Compound & Case & Theory & Remark & I-Hf distance at the transition state (a bond that the reaction forms) [Å] & H-F distance at the transition state (a bond that the reaction forms) [Å] & H-I distance at the transition state (a bond that the reaction breaks) [Å] & F-Hf distance at the transition state (a bond that the reaction breaks) [Å] & Lower bound on the transition state's imaginary frequency [cm-1] \\
\hline
fluorinated monoclinic HfO₂(1̄11) surface at a F coverage of 18.3 nm⁻² & ligand transfer F* + HI → I* + HF, which hands I to a top Hf atom (originally bonded to 5 F and 3 O), 1.31 nm² cell & r2SCAN+rVV10 & the starting site has a lower form; the surface is metastable, as it has a lower form & 3.23 & 0.94 & 2.86 & 2.28 & 321 \\